With vdW-DF2, we obtain for Sr2CaSnO in P4/mmm (remark: doubtful: the cell and its end members may not have kept one structure) an E_mix (ref. Ca3SnO and Sr3SnO, both Pm-3m) of 20.76 meV per atom.
Calculations on SrCa2SnO in P4/mmm with r2SCAN meta-GGA (remark: doubtful: the cell and its end members may not have kept one structure) yield an E_mix (ref. Ca3SnO and Sr3SnO, both Pm-3m) of 26.74 meV per atom.
With HSE06 hybrid DFT, we obtain for Sr5CaSn2O2 in I4/mmm an E_mix (ref. Ca3SnO and Sr3SnO, both Pm-3m) of 11.91 meV per atom.